First-principles data

Si$_{32}$C$_{16}$O$_{48}$H$_{32}$ supercell representing OSG (SiCOH) with one CH$_2$ bridge per three oxygen bridges, reaction Si-O + CH3OH → Si-OCH3 + H-O of one molecule with one Si-O bond, single reaction site picked for a low TS: breaking bond 1.63 Å, first shell of attacked Si 4 O, first shell of leaving O 2 Si, angle at leaving atom 134° by r2SCAN+rVV10 (remark: the glass is a bond-switching model) => zero-point shift in the energy of the molecular precursor state at the bond (free gas and empty glass as reference) 0.05 eV, ZPE correction to the TS energy (relative to the gas-phase molecule and the empty glass) -0.03 eV, zero-point vibrational energy correction to the reaction energy (isolated molecule and bare glass as reactants) 0.05 eV
a-SiO_x with x = 1.75 (simulation cell: Si$_{40}$O$_{70}$), reaction Si-O + H2 → Si-H + H-O of one molecule with one Si-O bond, single representative bond, d(Si–O) = 1.63 Å, ∠Si–O–Si = 144°, attacked Si bonded to 3 O + 1 Si, leaving O to 2 Si by r2SCAN+rVV10 (remark: the glass is a bond-switching model) => zero-point shift in the energy of the molecular precursor state at the bond (free gas and empty glass as reference) 0.04 eV, ZPE correction to the TS energy (relative to the gas-phase molecule and the empty glass) 0.14 eV, zero-point vibrational energy correction to the reaction energy (isolated molecule and bare glass as reactants) 0.24 eV
hydrogenated amorphous silicon carbide (SiC:H) with 42% H (modelled as Si40C44H60), reaction Si-C + H2S → Si-SH + H-C of one molecule with one Si-C bond, at one 1.9 Å bond picked as typical, with the attacked Si bonded to 4 C, and the leaving C to 2 H and 2 Si at angles of 106°, 108° and 109° to the bond by r2SCAN+rVV10 (remark: the glass is a bond-switching model) => zero-point shift in the energy of the molecular precursor state at the bond (free gas and empty glass as reference) 0.11 eV, zero-point vibrational energy correction to the reaction energy (isolated molecule and bare glass as reactants) 0.22 eV
hydrogenated amorphous silicon, with 10% H (modelled as H12Si108), reaction Si-Si + CH3OH → Si-OCH3 + H-Si of one molecule with one Si-Si bond, at one 2.38 Å bond picked as typical, with the attacked Si bonded to 4 Si, and the leaving Si to 4 Si at angles of 96°, 110° and 131° to the bond by r2SCAN+rVV10 (remark: a learned potential made the glass; some cells of the glass have a lower form) => zero-point shift in the energy of the molecular precursor state at the bond (free gas and empty glass as reference) 0.05 eV
ZnSnO$_3$ (amorphous), reaction Zn-O + H2 → Zn-H + H-O of one molecule with one Zn-O bond, single typical site, bond length 2.06 Å, first shell of target Zn: 5 O, of leaving O: 2 Sn and 2 Zn, angles to the bond at O: 104°, 109°, 110° by r2SCAN+rVV10 (remark: a learned potential made the glass) => zero-point shift in the energy of the molecular precursor state at the bond (free gas and empty glass as reference) 0.17 eV
amorphous SiCN:H with a hydrogen content of 21 at.% (simulation cell Si$_{46}$N$_{32}$C$_{26}$H$_{28}$), reaction Si-C + H2 → Si-H + H-C of one molecule with one Si-C bond, at one 1.9 Å Si–C bond selected for a low-energy product, attacked Si coordinated by 2 N and 2 C, leaving C by 3 Si at 110° and 117° to that bond by r2SCAN+rVV10 (remark: the glass is a bond-switching model; this glass's gap and easiest reactions may be those of defects) => zero-point shift in the energy of the molecular precursor state at the bond (free gas and empty glass as reference) 0.19 eV
amorphous GeS2, reaction Ge-S + NH3 → Ge-NH2 + H-S of one molecule with one Ge-S bond, at one 2.22 Å bond picked as typical, with the attacked Ge bonded to 4 S, and the leaving S to 2 Ge at an angle of 100° to the bond by r2SCAN+rVV10 (remark: a learned potential made the glass; other bonds change too) => zero-point shift in the energy of the molecular precursor state at the bond (free gas and empty glass as reference) 0.13 eV, zero-point vibrational energy correction to the reaction energy (isolated molecule and bare glass as reactants) 0.00 eV
LaAlO$_3$ (amorphous), reaction La-O + H2 → La-H + H-O of one molecule with one La-O bond, a single bond of length 2.79 Å selected for low TS energy, target La bound to 6 O, departing O bound to 4 La at 87°, 127° and 130° from the bond by r2SCAN+rVV10 (remark: a learned potential made the glass) => zero-point shift in the energy of the molecular precursor state at the bond (free gas and empty glass as reference) 0.11 eV